{"formula": "bare Cu(111)", "case": "reaction HfCl4 → HfCl3* + Cl* at a full inhibitor layer of butyltrihydroxysilane (bound by Si(nBu)(OH)3 → SiC4H11O3* + ½ H2; 5.4 per nm²), 1.48 nm² cell", "xc": "rev-vdW-DF2//r²SCAN+rVV10", "remark": "not checked against measurements; from a constrained structure, not a true saddle; includes a rearrangement of the surface; the reference layer relaxed to a lower form; the top may be a constrained point on the way into the layer", "E_TS − E(separated reactants) [eV]": 1.59, "shift of the transition-state energy by the inhibitor, inhibited less uninhibited surface, each at its best site [eV]": 2.23}
{"formula": "amorphous MoO3 with 4.1 OH/nm² (model of the native oxide on Mo)", "case": "reaction O-H* + MoCl5 → O-MoCl4* + HCl at a full inhibitor layer of bis(dimethylamino)dimethylsilane (bound by SiMe2(NMe2)2 + H* → SiC4H12N* + C2H7N; 2.0 per nm²), less one molecule per cell,, slab cell with a surface area of 1.46 nm²", "xc": "r²SCAN+rVV10", "remark": "not checked against measurements; one patch of a glass that a learned potential made; the reference layer relaxed to a lower form; the top may be a constrained point on the way into the layer", "E_TS − E(separated reactants) [eV]": -1.00, "shift of the transition-state energy by the inhibitor, inhibited less uninhibited surface, each at its best site [eV]": -0.70}
{"formula": "clean TiN(100)", "case": "reaction MoO2Cl2 → MoO2Cl* + Cl* at a full inhibitor layer of p-toluidine (bound by toluidine → C7H8N* + ½ H2; 5.6 per nm²), slab cell with a surface area of 1.78 nm²", "xc": "r²SCAN+rVV10", "remark": "not checked against measurements; from a constrained structure, not a true saddle; the inhibitors move aside, over an unknown barrier", "E_TS − E(separated reactants) [eV]": 3.47, "surface reaction barrier starting from the adsorbed state [eV]": 3.99, "shift of the transition-state energy by the inhibitor, inhibited less uninhibited surface, each at its best site [eV]": 7.42}
{"formula": "hydroxylated wurtzite ZnO(0001) (5.6 bridging OH/nm²)", "case": "reaction MoF6 → MoF5* + F*, slab cell with a surface area of 1.08 nm²", "xc": "optB88-vdW//r²SCAN+rVV10", "remark": "r2SCAN+rVV10 missed its lab check on barriers; other bonds change too; the polar slab has an unscreened field", "E_TS − E(separated reactants) [eV]": -2.81}